formula & symmetry & system & theory & surface energy [J/m²] \\
\hline
Pd2BiSb & P-6m2 & (20-21) surface & r2SCAN+rVV10 & 0.94 \\
hexagonal Gd2Co7B3(0001) slab & P6/mmm & - & r²SCAN & 2.08 \\